When the reaction NH3* + O* → NH2* + OH* on Mo(321) is calculated with harmonic transition-state theory on optB88-vdW//rev-vdW-DF2 (remark: the same calculation in rev-vdW-DF2 missed its lab check on barriers), the log10 of the reverse rate constant in s⁻¹ at 300 °C, per site at unit coverages is 3.0. When the loss of one H atom from adsorbed SiHF₂ to the Ru(0001) surface, leaving SiF₂* and H* is calculated with harmonic transition-state theory on optB88-vdW//rev-vdW-DF2 (remark: the same calculation in rev-vdW-DF2 missed its lab check on barriers), the log10 of the reverse rate constant in s⁻¹ at 300 °C, per site at unit coverages is 12.4. We ran harmonic transition-state theory on rev-vdW-DF2 on the dissociation of MoOI₄* into MoI₄* and O* on Si-terminated hexagonal MoSi₂(10-11) (remark: this method missed its lab check on barriers; the surface itself rearranges; the saddle has no imaginary mode on a rigid slab; further bonds break past the saddle) and found that its log10 of the reverse rate constant in s⁻¹ at 300 °C, per site at unit coverages is 4.5. When the dissociation of adsorbed SiClI₂ into adsorbed SiI₂ and Cl on the Ni/Si-terminated NiSi(111) surface is calculated with harmonic transition-state theory on r2SCAN+rVV10//rev-vdW-DF2 (remark: the same calculation in rev-vdW-DF2 missed its lab check on barriers; the surface itself rearranges; a bond is so stretched that an adsorbate may be little more than its pieces), the log10 of the reverse rate constant in s⁻¹ at 300 °C, per site at unit coverages is 1.4. When splitting of chemisorbed CH₃CH into adsorbed CH₃C and a hydrogen adatom on Si-terminated WSi₂(112) with the tetragonal structure is calculated with harmonic transition-state theory on rev-vdW-DF2 (remark: this method missed its lab check on barriers), the log10 of the reverse rate constant in s⁻¹ at 300 °C, per site at unit coverages is 3.8. When the reaction Mo((CH3)3CN)2(N(CH3)2)2(NH)* + H* → Mo((CH3)3CN)2(N(CH3)2)(NH)* + HN(CH3)2* on Mo/N-terminated β-Mo2N(001) is calculated with harmonic transition-state theory on RPBE//rev-vdW-DF2 (remark: the program warned about an electronic state), the log10 of the reverse rate constant in s⁻¹ at 300 °C, per site at unit coverages is -12.8. When the reaction Ti(N(CH3)2)* → Ti(CH3NCH2)* + H* on Al-terminated Al3Ti(110) is calculated with harmonic transition-state theory on optB88-vdW//rev-vdW-DF2 (remark: the same calculation in rev-vdW-DF2 missed its lab check on barriers; the barrier may be too low, as DFT didn't follow the whole path), the log10 of the reverse rate constant in s⁻¹ at 300 °C, per site at unit coverages is 8.6. We ran harmonic transition-state theory on optB88-vdW//rev-vdW-DF2 on the reaction TiCl4* + Si* → TiCl3* + SiCl* on Si-terminated C49-TiSi2(021) (axes a < c < b) (remark: the same calculation in rev-vdW-DF2 missed its lab check on barriers; the surface itself rearranges; the barrier may be too low, as DFT didn't follow the whole path; DFT didn't follow the whole path) and found that its log10 of the reverse rate constant in s⁻¹ at 300 °C, per site at unit coverages is 0.6. We ran harmonic transition-state theory on RPBE//rev-vdW-DF2 on the dissociation of adsorbed AlCl₂I into adsorbed AlClI and Cl on the Al/Ni-terminated NiAl(110) surface and found that its log10 of the reverse rate constant in s⁻¹ at 300 °C, per site at unit coverages is 11.3 and its log10 of the fraction of gas-phase collisions with the surface that lead to reaction at 300 °C is -1.7. We ran harmonic transition-state theory on r2SCAN+rVV10//rev-vdW-DF2 on the loss of one O atom from adsorbed O₃ to the Rh(111) surface, leaving O₂* and O* (remark: the same calculation in rev-vdW-DF2 missed its lab check on barriers; it probably has a faster way to split; no saddle, as the path falls straight to the products; the slab's lower magnetic state isn't used; a reactant or product has no intact minimum) and found that its log10 of the reverse rate constant in s⁻¹ at 300 °C, per site at unit coverages is -9.8. We ran harmonic transition-state theory on RPBE//rev-vdW-DF2 on the dissociation of adsorbed AlClI₂ into adsorbed AlI₂ and Cl on the Al/Co-terminated CoAl(110) surface (remark: a bond is so stretched that an adsorbate may be little more than its pieces) and found that its log10 of the reverse rate constant in s⁻¹ at 300 °C, per site at unit coverages is 4.6. We ran harmonic transition-state theory on rev-vdW-DF2 on the reaction Al(CH3)3Cl* + Cu* → Al(CH3)2Cl* + Cu(CH3)* on Cu(111) (remark: this method missed its lab check on barriers; the saddle is only one stage's, and another may be higher; a lower minimum than the products' lies just after the saddle; DFT didn't follow the whole path) and found that its log10 of the reverse rate constant in s⁻¹ at 300 °C, per site at unit coverages is 7.1. When Ir(cyclo[C(CH₂)CHCHCHCH])(chd)* → Ir(chd)* + cyclo[C(CH₂)CHCHCHCH]* on Ir(211) (chd: 1,3-cyclohexadiene) is calculated with harmonic transition-state theory on rev-vdW-DF2 (remark: this method missed its lab check on barriers; an earlier saddle may be higher), the log10 of the reverse rate constant in s⁻¹ at 300 °C, per site at unit coverages is 5.2. When the reaction Ru(EtCp)2* → Ru(EtCp)* + (EtCp)* on Ru/Si-terminated CsCl-type RuSi(110) is calculated with harmonic transition-state theory on RPBE//rev-vdW-DF2 (remark: the saddle is mainly another motion than the bond's breaking), the log10 of the reverse rate constant in s⁻¹ at 300 °C, per site at unit coverages is -7.4 and the log10 of the fraction of gas-phase collisions with the surface that lead to reaction at 300 °C is -31.0. When the reaction cyclo[CH(SiH3)CHCHCHCH]* → (Cp)* + SiH3* on Si-terminated TaSi2(10-12) is calculated with harmonic transition-state theory on rev-vdW-DF2 (remark: this method missed its lab check on barriers), the log10 of the reverse rate constant in s⁻¹ at 300 °C, per site at unit coverages is 5.7 and the log10 of the fraction of gas-phase collisions with the surface that lead to reaction at 300 °C is 0.0. When the dissociation of adsorbed SiHCl₃ into adsorbed SiHCl₂ and Cl on the Co/Si-terminated CoSi₂(110) surface is calculated with harmonic transition-state theory on RPBE//rev-vdW-DF2 (remark: it probably has a faster way to split), the log10 of the reverse rate constant in s⁻¹ at 300 °C, per site at unit coverages is 1.6 and the log10 of the fraction of gas-phase collisions with the surface that lead to reaction at 300 °C is -12.2.